We ran r²SCAN on a Ga atom (with a share of the trapped electrons; neighbours O at 1.94, 1.97 and 2.06 Å; nearest metal Zn at 2.44 Å; 3.0 Å from the defect) at interstitial H (charge -1; as a hydroxyl; nearest metals Ga at 2.4 Å, Zn at 2.7 Å, Ga at 2.7 Å, Ga at 3.0 Å and Zn at 3.1 Å) in amorphous gallium zinc oxide with an atomic Ga:Zn ratio of 2:1 (remark: a learned potential made the glass; metals trap two of the electrons) and found that its increase in s-electron count within the atomic sphere relative to the same atom without the defect is 0.19.
When an In atom (with a share of the trapped electrons; neighbours O at 2.16, 2.20, 2.28 and 2.30 Å; nearest metal Zn at 2.80 Å; 1.94 Å from the defect) at an O vacancy (charge 0; the missing O was bonded to 2 In and 2 Zn; nearest metals Zn at 1.5 Å, In at 1.9 Å, In at 2.0 Å, Zn at 2.9 Å and Zn at 3.5 Å) in non-crystalline In–Ga–Zn oxide with [In]:[Ga]:[Zn] = 5:1:3 is calculated with r²SCAN (remark: a learned potential made the glass; the structure isn't a minimum in HSE06), the increase in s-electron count within the atomic sphere relative to the same atom without the defect is 0.11.
When a Ga atom (with a share of the trapped electrons; neighbours O at 1.87, 1.90 and 1.98 Å; nearest metal In at 2.66 Å; 1.6 Å from the defect) at an O vacancy (charge 0; the missing O was bonded to 1 In and 2 Ga; nearest metals Ga at 1.6 Å, In at 1.9 Å, Ga at 2.4 Å, Zn at 2.8 Å and In at 3.6 Å) in non-crystalline In–Ga–Zn oxide with [In]:[Ga]:[Zn] = 1:2:1 is calculated with r²SCAN (remark: a learned potential made the glass), the increase in s-electron count within the atomic sphere relative to the same atom without the defect is 0.10.
When a Ga atom (with a share of the trapped electrons; neighbours O at 1.87, 1.94 and 2.11 Å; nearest metal Zn at 2.33 Å; 1.09 Å from the defect) at an O vacancy with one H 3.9 Å away (charge -1; as H on metal; the missing O was bonded to 2 In and 1 Zn; the metals nearest to the vacant site are Ga at 1.1 Å, Zn at 1.8 Å, Zn at 2.0 Å, In at 3.3 Å and Zn at 3.4 Å) in non-crystalline In–Ga–Zn oxide with [In]:[Ga]:[Zn] = 3:1:1 is calculated with r²SCAN (remark: a learned potential made the glass; it may ionize in a larger cell; metals trap two of the electrons, and in HSE06 such forms are almost never as stable as charge +1), the increase in s-electron count within the atomic sphere relative to the same atom without the defect is 0.13.